First-principles data

We ran DFT-r2SCAN on the C-F pair, with C interstitial and F substituting off-center for Ru, in Ru (No. 194) (96-site supercell) (remark: not checked against measurements; may include binding to the vacancy beside F; the interaction reaches far, so further shells and periodic images may matter) and found that its binding energy of the lowest-energy configuration found (positive = attractive) is 0.877 eV.

We ran DFT-r2SCAN on the Ni_Cu–S_Cu defect pair in Cu (No. 225) (108-site supercell) (remark: this method missed its lab check on indium's pairs in Cu and Ag) and found that its binding energy of the lowest-energy configuration found (positive = attractive) is 0.124 eV.